First-principles data

| compound | symmetry | system | method | remark | result |
|---|---|---|---|---|---|
| Ru2MnAs | No. 123 | neutral Mn on the Ru site, 32-atom supercell | DFT-PBEsol | - | density of states N(E) averaged over approximately E_F ± 0.4 eV 0.618 states/eV per atom; spin polarisation in the vicinity of the Fermi level 50.66 %; net magnetic moment of the simulation cell (spin only) 28.73 Bohr magnetons; largest local magnetic moment (spin contribution) 3.239 Bohr magnetons |
| MgC2 | No. 136 | substitutional Ru on the Mg site, substituted fraction x = 1/16 | BLYP | doubtful: it includes the strain energy of another functional's geometry | substitution energy E_sub 2.8 eV |